DFT results

amorphous SiO2 with 4.1 OH per nm², C atom (in C3H8HfN; bonded to 2 H, N and C) of the adsorbed product of the step O-H* + (O)2Hf(NEtMe)2* → (O)3Hf(NEtMe)* + HNEtMe (earlier: Hf(NEtMe)4 binds at O-H and loses NEtMe as HNEtMe, then the grafted group loses NEtMe as HNEtMe to another O-H), coverage 0.69 per nm² by PBEsol ΔSCF on r2SCAN+rVV10 geometries (remark: not checked against measurements; one small patch, and a learned potential made the glass; the surface is metastable, as it has a lower form; the product may have lower forms) → E_B(C 1s) − E_B(C 1s of C bonded to 2 H, N and C in gas-phase Hf(NEtMe)4) 0.50 eV